First-principles data

compound, symmetry, system, functional, remark, result
Co3NiSi8, I4/mmm, "Ge substituting for Si (Ge_Si), 12.5% Ge substitution", PBEsol, -, lattice constant a 5.362 Å; lattice constant c 10.68 Å; mean distance from the doped site to its 4 nearest neighbours 2.351 Å; change in volume per atom 1.806 %
BaZrO3, I4/mcm, "neutral Zr vacancy defect (Vac_Zr), supercell size: 30 atoms", PBEsol, doubtful, net spin moment of the cell 3.925 μB
InGaZnO4, R3m, "neutral In vacancy defect (Vac_In), supercell size: 28 atoms", LAK, -, net spin moment of the cell 3 μB; largest spin moment on one atom 0.485 μB
ordered Sn0.25Ge0.75, P3m1, "P substituting for Sn (P_Sn), 25% P substitution", r²SCAN, -, density of states within about 0.4 eV of the Fermi level 0.212 states/eV per atom
CuH, P63mc, -, PBEsol, -, computed band gap 0.58 eV
BaZnOS, Cmcm, "La substituting for Ba (La_Ba), 1/8 substitution", vdW-DF-cx, doubtful: it includes the strain energy of another functional's geometry, substitution energy 0.94 eV
Mg5Al3, Amm2, "Pb substituting for Al (Pb_Al) (site 2 of 3), 1/24 substitution", r²SCAN, doubtful: it includes the strain energy of another functional's geometry, substitution energy 0.10 eV
MnPdTe2, P-3m1, -, PBEsol, without LO-TO splitting, top optical phonon 183 cm-1
WMoSe4, Pmma, "sheet, 1 layer", PBE, -, electron affinity 3.62 eV
Ti3VO8, Cmmm, "neutral Ti vacancy defect (Va_Ti) (site 1 of 2), supercell size: 24 atoms", HSE06, -, net spin moment of the cell 2 μB; largest spin moment on one atom 0.512 μB
ZrTiN2, P4/mmm, -, PBE, -, density of states within about 0.4 eV of the Fermi level 0.427 states/eV per atom
In2TeP, R-3m, "Se substituting for P (Se_P), 1/7 substitution", PBE, -, substitution energy -0.87 eV
tetradymite-type Sb2SeTe2, R-3m, "sheet, 2 layers", HSEsol, -, electron affinity 4.46 eV
TiW2CN2, P-6m2, "neutral W-on-Ti antisite defect (W_Ti), 24-atom cell, chemical potentials of the pure elements", PET-OMat-S (machine-learned potential), -, defect formation energy 2.67 eV
NbMoS4, Cm, "2D sheet, 1L", PBE+D3(BJ), -, density of states within about 0.2 eV of the Fermi level 0.494 states/eV per atom
ZrSi2N4, P21/m, -, PBEsol, -, energy of formation -1.23 eV/atom
ZrGe2Si3N8, R-3m, -, PET-OMat-S (machine-learned potential), -, shear modulus (Hill average) 161.6 GPa; Young's modulus (Hill average) 386.6 GPa; elastic constant C11 477.0 GPa; elastic constant C12 97.81 GPa; elastic constant C13 89.53 GPa; elastic constant C33 406.5 GPa
ordered W0.5Mo0.5Te2, Cm, -, GLLB-SC, doubtful, mean electron mass 0.45 m_e
In2GaP3, Imm2, "(010) surface plane, 6.1-Å-thick slab", r²SCAN, -, electron affinity 4.32 eV
ordered Sn0.25Ge0.75Se, P21/m, -, rev-vdW-DF2, -, hole mass (harmonic mean over directions) 0.170 m_e
Ti2SiGe3, P2/c, -, PBE, doubtful: it includes the strain energy of another functional's geometry, energy of formation -0.43 eV/atom
YScN2, C2/m, -, PET-MAD-S 1.6 (machine-learned potential), -, lowest optical phonon at the zone centre (negative if imaginary) 152.3 cm⁻¹
ordered Ga0.5Al0.5As, P3m1, "(11-20) surface plane, 4.0-Å-thick slab", HSE06@PBE, -, computed band gap 2.61 eV
SiC, Cm, -, r²SCAN, -, lattice constant a 10.53 Å; lattice constant b 3.014 Å; lattice constant c 7.788 Å